Simulation summary

bare Si(100), with buckled dimers (p(2×2)), surface Si atom (bonded to 3 Si, and to I of the adsorbate; 0.4 Å below the adsorbate-free surface's top heavy atom; one of 2 alike) beside reacted SiH2I2 (split into H2ISi (on Si) and I (on Si)), coverage 0.85 per nm² by PBEsol ΔSCF on r2SCAN+rVV10 geometries (remark: its lab check passed, but had no case like this; other products may be lower) → BE(Si 2p3/2) relative to E_vac of the surface prior to adsorption (single-line experimental calibration) 104.98 eV, Si 2p3/2 chemical shift referenced to the substrate's own Si 2p3/2 line 0.64 eV
OH-terminated α-cristobalite SiO2(101) bearing 4.9 single Si–OH groups per square nanometer, Si atom (in C2H9N2Si; bonded to N and 2 C, and to O of the surface) of the adsorbed product of the step O-SiMe2(NMe2)* + N2H4 → O-SiMe2(NHNH2)* + HNMe2 (earlier: SiMe2(NMe2)2 binds at O-H and loses NMe2 as HNMe2), adsorbate coverage of 0.61 per nm² by PBEsol ΔSCF on r2SCAN+rVV10 geometries (remark: its lab check passed, but had no case like this; the product may have lower forms) → BE(Si 2p3/2) relative to E_vac of the surface prior to adsorption (single-line experimental calibration) 106.86 eV, Si 2p3/2 chemical shift referenced to the substrate's own Si 2p3/2 line -1.54 eV